When the B-C interstitial pair in hexagonal ruthenium (Ru) [P6_3/mmc] (96-atom host supercell) is calculated with r2SCAN (remark: not checked against measurements; may not be converged with the cell's size; only an order of magnitude, with no vibrational entropy), the equilibrium log₁₀[c_pair/(c1 c2)] in dilute solution at 100 °C (c1 and c2 for unpaired atoms, all concentrations per host atom) is 0.9 and the equilibrium log₁₀[c_pair/(c1 c2)] in dilute solution at 400 °C (c1 and c2 for unpaired atoms, all concentrations per host atom) is 0.6.
We ran PBEsol on rescaled r2SCAN geometries on the substitutional Mo-Mo pair on Cu sites in cubic copper (Cu) [Fm-3m] (108-atom host supercell) (remark: not checked against measurements; the interaction reaches far, so further shells and periodic images may matter; only an order of magnitude, with no vibrational entropy) and found that its equilibrium log₁₀[c_pair/(c1 c2)] in dilute solution at 100 °C (c1 and c2 for unpaired atoms, all concentrations per host atom) is 15.5 and its equilibrium log₁₀[c_pair/(c1 c2)] in dilute solution at 400 °C (c1 and c2 for unpaired atoms, all concentrations per host atom) is 8.9.